Formula  Case  Theory  Remark  Result
an O vacancy near the interface of SiO2 on the polar faces of 4H-SiC  5.2 Å into the amorphous SiO2 from interface 1, the Si face, (0001), of 4H-SiC against SiO2, total charge 0, reaction: Si-Si + a free H atom → Si• + H-Si, or a bridge of H  RPBE  one path at one site in one model; the start is hardly a minimum; not checked against measurements  energy of the initial state relative to the neutral site alone and a free H atom 0.22 eV
regular network Si-O bond near the interface of a-SiO₂ with an a-Al₂O₃ overlayer  0.4 Å into the amorphous Al2O3 from interface 1, total charge 0, reaction: among the atoms of Si-O + a free H atom, a step that breaks Al-O, Al-O and Al-O and forms Al-O and O-H  r2SCAN+rVV10  one path at one site in one model; not checked against measurements  energy of the initial state relative to the neutral site alone and a free H atom -0.22 eV; energy of the final state relative to the neutral site alone and a free H atom 1.02 eV
an O vacancy near the interface of amorphous HfO2 on amorphous SiO2 (model 2)  5.3 Å into the amorphous SiO2 from interface 1, total charge 0, reaction: Si-Si + a free H atom → Si• + H-Si, or a bridge of H  HSE06  one path at one site in one model; not checked against measurements  energy of the initial state relative to the neutral site alone and a free H atom 0.08 eV; energy of the transition state relative to the neutral site alone and a free H atom 0.19 eV; energy of the final state relative to the neutral site alone and a free H atom -1.60 eV